DFT results

crystal; symmetry; system; method; remark; result; experiment
TaIr7; Fm-3m; at 300 K; r2SCAN; "metallic, and in good metals electrons carry most of the heat; the lattice part leaves out scattering by electrons, so may be too high"; "electronic thermal conductivity by Wiedemann Franz at 300 K 66 W/(m K); lattice thermal conductivity 22 W/(m K); isotopically pure lattice thermal conductivity 23 W/(m K); lattice thermal conductivity in 100 nm grains 15 W/(m K); lattice thermal diffusivity 8.1 mm²/s; isochoric heat capacity 2.74 MJ/(m³ K); heat capacity weighted anharmonic linewidth percent of frequency 0.26"; -
anti-CdI2-type tantalum hemicarbide; -; T = 300 K; r2SCAN; "metallic, and in good metals electrons carry most of the heat; the lattice part leaves out scattering by electrons, so may be too high"; "electronic thermal conductivity by Wiedemann Franz at 300 K 52 W/(m K); lattice thermal conductivity (a) 300 W/(m K); lattice thermal conductivity (b) 300 W/(m K); lattice thermal conductivity (c) 92 W/(m K)"; thermal conductivity = 36 W/(m K) (ceramic, 293 K, pressed and sintered)